{"compound": "Sn3TeSe3", "space_group": "P21/m, #11", "method": "PBEsol", "DOS within ~0.4 eV of EF [states/eV per atom]": 0.384}